{"compound": "stannite Cu2CdSiTe4", "space_group": "I-42m", "system": "-3% biaxial strain in the (100) plane", "method": "PBEsol", "strain energy E_s [meV atom⁻¹]": 10.70, "avg. in-plane stress (+ = tension) [GPa]": -2.096}
{"compound": "cupric molybdate", "space_group": "C2/c", "method": "r2SCAN", "largest local spin magnetic moment μ_spin [μB]": 0.668}
{"compound": "ilmenite-type ZnSnO3", "space_group": "R-3", "system": "+0.5% uniaxial strain along [0001]", "method": "LDA", "harmonic mean of the directional hole effective masses [m_e]": 2.046}
{"compound": "C8O4S2", "space_group": "Pnnm", "system": "cell parameters taken from C8O4Se2", "method": "PBEsol", "remark": "doubtful", "m_e* [m_e]": 3.09}
{"compound": "PbTaNbV2O11", "space_group": "R3m", "method": "PBEsol", "harmonic mean of the directional hole effective masses [m_e]": 1.836}
{"compound": "lithiotantite (LiTa3O8)", "method": "r2SCAN", "E_form [eV/atom]": -3.04}
{"compound": "TaPCl", "space_group": "Cm", "system": "biaxially strained by +2% in the (001) plane", "method": "r²SCAN+D3(BJ)", "computed band-gap energy [eV]": 0.00}
{"compound": "SrCu2SiTe4", "space_group": "I222", "method": "WC", "mean atomic volume [Å³ per atom]": 27.6}
{"compound": "Ruddlesden–Popper Sr4Cr3O10", "method": "r2SCAN", "remark": "not the ground state", "total magnetic moment per atom [Bohr magnetons per atom]": 0.35}
{"compound": "MgPt6Ga", "space_group": "P4/mmm", "method": "HSE06", "mean atomic volume [Å³ per atom]": 14.9}
{"compound": "TaNb2Mo3", "space_group": "I4/mmm", "system": "ordered, space group I4/mmm, 67% unlike pairs", "method": "PBEsol", "E_form [eV/atom]": -0.15}
{"compound": "Sc3Rh4Zn", "space_group": "R-3m", "method": "PET-OMat-S (machine-learned potential)", "Voigt–Reuss–Hill shear modulus [GPa]": 58.74, "isotropic Young's modulus in the Voigt–Reuss–Hill (VRH) scheme [GPa]": 154.6, "single-crystal elastic constant C11 [GPa]": 220.6, "single-crystal elastic constant C12 [GPa]": 102.9, "single-crystal elastic constant C13 [GPa]": 96.94, "single-crystal elastic constant C33 [GPa]": 227.6}
{"compound": "SrGe2Te3", "space_group": "P-3m1", "method": "r2SCAN", "m_e* [m_e]": 0.22}
{"compound": "Al4ZrTiO10", "space_group": "Amm2", "method": "r2SCAN", "mean atomic volume [Å³ per atom]": 10.6}
{"compound": "Ni2Co3Pd2", "space_group": "C2/m", "method": "PBEsol+DMFT", "maximum PM-phase persistent d-shell moment [μB]": 1.594, "maximum short-time (τ = 0) d-shell moment [μB]": 1.873, "quasiparticle mass renormalization": 3.960}
{"compound": "ditantalum pentoxide", "space_group": "Cmmm", "system": "input structure in space group P2/m", "method": "PBEsol", "lowest zone-center optical phonon frequency (negative if imaginary) [cm⁻¹]": 10.15, "average high-frequency dielectric constant": 5.492, "long-wavelength refractive index n_∞ averaged over polarisation directions": 2.344, "measured": "Ta2O5 (phase not stated): electronic permittivity 4.84 (refractive index squared), refractive index 2.27 (at 488 nm)"}